Computed values

Crystal; Space group; System; Functional; Remark; Result
Mo6PtAg; Pm-3; neutral Ag on the Pt site, supercell of 32 atoms; OFR2; -; electronic density of states near the Fermi level (within about 0.4 eV) 0.894 states/eV per atom
Ti6Ga2As; P-62m; Li substituting for Ga, 16.7% Li; optPBE-vdW; -; electronic density of states near the Fermi level (within about 0.4 eV) 1.053 states/eV per atom
NiAgAl2; P4/mmm; Pt substituting for Ni, 1 in 8; OFR2; -; electronic density of states near the Fermi level (within about 0.4 eV) 0.276 states/eV per atom
Ba3SrMg8; P3m1; neutral Sr-on-Ba antisite (next to 1 Ba, 12 Mg and 3 Sr), 36-atom cell; PBEsol; -; electronic density of states near the Fermi level (within about 0.4 eV) 0.818 states/eV per atom
Pd2Si; P4/nmm; -; LDA; -; electronic density of states near the Fermi level (within about 0.4 eV) 0.185 states/eV per atom
Hf3Ta2S5Se5; P3m1; neutral Hf vacancy (next to 3 S and 3 Se), 45-atom cell; rVV10; -; electronic density of states near the Fermi level (within about 0.4 eV) 0.379 states/eV per atom
tetragonal yttrium dicarbide; I4/mmm; substitutional Nb impurity at the Y site, 1/8 substitution; HSE12s; -; electronic density of states near the Fermi level (within about 0.4 eV) 0.224 states/eV per atom
YFePdSi2; I-4m2; neutral Fe vacancy, 25-atom cell; r2SCAN; -; electronic density of states near the Fermi level (within about 0.4 eV) 0.492 states/eV per atom
Nb2Pd; P4/nmm; substitutional Li impurity at the Pd site, 1/8 substitution; r2SCAN; -; electronic density of states near the Fermi level (within about 0.4 eV) 0.790 states/eV per atom
La2PdSi3; Fmmm; Ca substituting for La (next to 4 Pd and 8 Si), 1 in 8; r2SCAN; -; electronic density of states near the Fermi level (within about 0.4 eV) 0.399 states/eV per atom
BaRh3Ge2; Imma; substitutional As impurity at the Ge site, 1/12 substitution; r2SCAN+SOC; -; electronic density of states near the Fermi level (within about 0.4 eV) 0.366 states/eV per atom
Fe4Pt3Ni9; Cmmm; -; PBEsol; -; "electronic density of states near the Fermi level (within about 0.4 eV) 0.920 states/eV per atom; spin polarization near EF -57.79 %; largest atomic spin magnetic moment 3.000 μ_B"
Cd4SnS5; I4/mmm; neutral Cd vacancy (site 1 of 2), supercell of 50 atoms; r2SCAN; -; electronic density of states near the Fermi level (within about 0.4 eV) 0.104 states/eV per atom
Ca2Ag3Ga4Al; P-4m2; -; r2SCAN; -; electronic density of states near the Fermi level (within about 0.4 eV) 0.406 states/eV per atom
La10In3Sb3; P-62m; -; v2-sregTM; -; electronic density of states near the Fermi level (within about 0.4 eV) 1.162 states/eV per atom
Cu2AgIn2Sn; P-4m2; -; HSE06; -; electronic density of states near the Fermi level (within about 0.4 eV) 0.297 states/eV per atom
PtAu2; I4/mmm; -; PBEsol; -; electronic density of states near the Fermi level (within about 0.4 eV) 0.484 states/eV per atom
LaScIn; P4/nmm; substitutional Cd impurity at the In site, 1/8 substitution; HSE06; -; electronic density of states near the Fermi level (within about 0.4 eV) 0.942 states/eV per atom
Ga2Al2N3P; R3m; neutral P on the Ga site (next to 1 N), supercell of 32 atoms; LDA; -; electronic density of states near the Fermi level (within about 0.4 eV) 0.051 states/eV per atom
Sc2SeS (11-20); P63/mmc; 5.5 Å thick film; PBEsol; -; electronic density of states near the Fermi level (within about 0.4 eV) 0.571 states/eV per atom
CeIrSn; P-62m; Au substituting for Ir (next to 3 Ce and 6 Sn), 1 in 9; PBEsol; -; "electronic density of states near the Fermi level (within about 0.4 eV) 2.716 states/eV per atom; spin polarization near EF 31.47 %; net magnetic moment of the simulation cell (spin only) 3.083 μ_B; largest atomic spin magnetic moment 0.408 μ_B"
shandite-type Pd3Tl2S2; -; substitutional Ge impurity at the Tl site (8-fold site), 1/8 substitution; r2SCAN; -; electronic density of states near the Fermi level (within about 0.4 eV) 0.503 states/eV per atom
LaRuIn5; P4/mmm; neutral La on the In site (11-fold site), supercell of 28 atoms; optB88-vdW; -; electronic density of states near the Fermi level (within about 0.4 eV) 0.455 states/eV per atom
Cu3Au-type PtCu3; -; substitutional Cd impurity at the Cu site, 1/24 substitution; SOGGA; -; electronic density of states near the Fermi level (within about 0.4 eV) 0.435 states/eV per atom
Ta3Nb8; C2/m; substitutional Hf impurity at the Ta site (site 1 of 2), 11.1% Hf-doped; r2SCAN+SOC; -; electronic density of states near the Fermi level (within about 0.4 eV) 1.347 states/eV per atom
L12 Ni3Ge; -; substitutional Sb impurity at the Ni site, 1/24 substitution; HSE06; doubtful: the average over energy may be far from the value at the Fermi level itself, and can even change the other way; electronic density of states near the Fermi level (within about 0.4 eV) 0.386 states/eV per atom
Sn6Se5; C2/m; -; r2SCAN-L; -; electronic density of states near the Fermi level (within about 0.4 eV) 0.338 states/eV per atom
Nb3CN2; P21; -; HSEsol+SOC; -; electronic density of states near the Fermi level (within about 0.4 eV) 0.277 states/eV per atom
RhAl3; P63/mmc; Ni substituting for Al (3-fold site), 1 in 24; AM05; -; electronic density of states near the Fermi level (within about 0.4 eV) 0.226 states/eV per atom
Zr6Sn2O; P4/mnc; neutral Sn on the Zr site (14-fold site), supercell of 36 atoms; BEEF-vdW; -; electronic density of states near the Fermi level (within about 0.4 eV) 0.750 states/eV per atom
MnFe4Co2Ni; I4/mmm; neutral Mn on the Ni site, supercell of 32 atoms; BEEF-vdW; -; "electronic density of states near the Fermi level (within about 0.4 eV) 0.978 states/eV per atom; spin polarization near EF -16.75 %; net magnetic moment of the simulation cell (spin only) 70.59 μ_B; largest atomic spin magnetic moment 2.688 μ_B"
Cu3Zn; C2/m; neutral Cu vacancy (site 3 of 3), supercell of 32 atoms; PBEsol; -; electronic density of states near the Fermi level (within about 0.4 eV) 0.279 states/eV per atom